{"formula": "CuHg2InS4", "sg": "Pmn21", "case": "Zn substituting for Cu, 1 in 4", "xc": "LDA", "remark": "doubtful: it includes the strain energy of another functional's geometry", "substitutional energy [eV]": -0.13}
{"formula": "ordered Si₀.₅Ge₀.₂₅Sn₀.₂₅", "sg": "P3̄m1", "case": "Bi_Ge center, 1/8 substitution", "xc": "HSE06", "remark": "doubtful: it includes the strain energy of another functional's geometry", "substitutional energy [eV]": 1.30}
{"formula": "CaCuW2O8", "sg": "P-1", "case": "F substituting for O (site 4 of 4), 1 in 32", "xc": "HSE06", "remark": "doubtful: it includes the strain energy of another functional's geometry", "substitutional energy [eV]": -0.55}
{"formula": "ZnSe (zinc selenide)", "sg": "R3m", "case": "Al_Zn center (site 1 of 3), 1/12 substitution", "xc": "HSE06", "remark": "doubtful: it includes the strain energy of another functional's geometry", "substitutional energy [eV]": 1.48}
{"formula": "MoP (molybdenum phosphide)", "sg": "P3m1", "case": "Pb_Mo center, 1/18 substitution", "xc": "r2SCAN+rVV10", "substitutional energy [eV]": 6.14}
{"formula": "intermetallic NbPd₉Ag₂", "sg": "P4/mmm", "case": "Li_Ag center, 1/4 substitution", "xc": "HSE06", "substitutional energy [eV]": -0.91}
{"formula": "Nb3CN2", "sg": "R32", "case": "Hf substituting for Nb (site 1 of 2), 1 in 24", "xc": "HSE06", "substitutional energy [eV]": -0.61}
{"formula": "BaAu₂GaSi (barium gold gallium silicide)", "sg": "Cmme", "case": "Ag_Au center (4-fold site), 1/12 substitution", "xc": "PET-OMat-S (machine-learned potential)", "substitutional energy [eV]": 0.48}